Computed values

interstitial-type O defect near the boundary of a SiO<sub>2</sub> layer on Si<sub>3</sub>N<sub>4</sub>, depth of 2.4 Å in amorphous Si<sub>3</sub>N<sub>4</sub> from interface 1, 2 Si neighbor(s) in charge state 0, 2 Si neighbor(s) in charge state -2
functional: r²SCAN
remark: one site in one model; shallow levels aren't counted
stable charge with the Fermi level at the VBM of amorphous Si3N4: 0.00 e
stable charge with the Fermi level at the CBM of amorphous Si3N4: -2 e

amorphous phase of In-Ga-Zn-O with 3:1:1 cation stoichiometry, O atom (bonded to 4 In; 3.59 Å from the defect) at an O vacancy (charge +2; the missing O was bonded to 3 In; nearest metals In at 2.6 Å, In at 2.6 Å, In at 2.7 Å, In at 3.1 Å and In at 3.5 Å)
functional: r²SCAN
remark: not checked against measurements; a learned potential made the glass; without the cell's charged background, about 0.2 eV higher per unit of positive charge; with the core hole its sign may differ
initial-state O 1s binding-energy shift (relative to its element's mean in the defect-free film): 0.66 eV
initial-state O 1s binding-energy shift (relative to the same atom without the defect): 0.13 eV

rutile-type TiO<sub>2</sub> with 1 P on the Ti sublattice and 1 N on the O sublattice per 8-formula-unit cell, energetically most favorable arrangement found, stress-free (P1), referred to the ideal rutile cell with a ≤ b
functional: PBEsol on r2SCAN+rVV10 geometries
remark: not checked against measurements
mean Born effective charge of O along a: -2.57 e
mean Born effective charge of O along b: -2.73 e
mean Born effective charge of O along c: -3.45 e
mean Born effective charge of N along a: -2.83 e
mean Born effective charge of N along b: -3.57 e
mean Born effective charge of N along c: -2.97 e

excess Al atom in non-crystalline La<sub>2</sub>Si<sub>2</sub>O<sub>7</sub>, averaged over the lowest-energy site in each cell
functional: PBEsol on r2SCAN geometries
remark: not checked against measurements; a learned potential made the glass
transition level above valence band (+3/+1): 3.13 eV

elementary step Mo(CO)₆* → Mo(CO)₅* + CO* over the Si termination of hexagonal MoSi₂(101̄1)
functional: harmonic transition-state theory on rev-vdW-DF2
remark: this method missed its lab check on barriers
log10 of the forward rate constant in s⁻¹ (200 °C): 2.3
log10 of the forward rate constant in s⁻¹ (300 °C): 3.9
log10 of the forward rate constant in s⁻¹ (400 °C): 5.0
log10 of the reaction probability per collision from the gas (300 °C): -9.4

amorphous phase of In-Ga-Zn-O with 1:2:1 cation stoichiometry, O atom (bonded to 3 Ga at 1.81 to 2.09 Å), quenched structure 2, no defects
functional: HSE06 on r2SCAN geometries
remark: such values missed their lab check; a learned potential made the glass; the sign means little, as η is near 1
quadrupole coupling C_Q of ¹⁷O: 4.92 MHz

TiF<sub>4</sub> + SiHCl<sub>3</sub> → Ti(SiCl<sub>3</sub>)F<sub>3</sub> + HF (silylation, gas phase)
functional: PW6B95-D3(BJ)//ωB97X-D3(BJ)
remark: not checked against measurements
activation enthalpy at 298 K (from separated reactants, singlet path): 212.5 kJ/mol

the reaction ZrI4* → ZrI3* + I* on Si-terminated ZrSi2(021) (axes c < a < b)
functional: r2SCAN+rVV10//rev-vdW-DF2
remark: the same calculation in rev-vdW-DF2 missed its lab check
activation barrier from the adsorbed reactant: 0.06 eV
energy of the transition state relative to the gas-phase reactant: -2.28 eV